{"formula": "Co1 Si1", "sg": "P213", "case": "point defect Pd_Si", "xc": "r2SCAN", "remark": "not checked against measurements; it's magnetic in only some functionals", "formation energy relative to that of Pd's most stable site (extreme Co-rich limit, where a native defect costs no energy) [eV]": 0.00, "formation energy relative to that of Pd's most stable site (extreme Si-rich limit, where a native defect costs no energy) [eV]": 3.09, "formation energy relative to that of Pd's most stable site (chemical potentials midway between their two extremes) [eV]": 1.41}
{"formula": "gaseous MoH(O)(OH)Cl2", "xc": "ωB97X-D3(BJ)", "dipole moment [D]": 2.37}
{"formula": "Ir1 Lu1 Sn1", "sg": "P-62m", "lab value": "a = 7.45, c = 3.75 Å (Fe2P type)", "xc": "r2SCAN", "lattice constant a [Å]": 7.462, "lattice constant c [Å]": 3.772}
{"formula": "Si2CN4", "sg": "Aea2", "case": "interstitial Li", "xc": "r2SCAN", "remark": "this charge state isn't settled", "distance from the Li atom to its nearest neighbour, N (charge -1) [Å]": 1.93, "distance from the Li atom to its nearest neighbour, N (charge -2) [Å]": 2.10, "distance from the Li atom to its nearest neighbour, N (charge -3) [Å]": 2.10}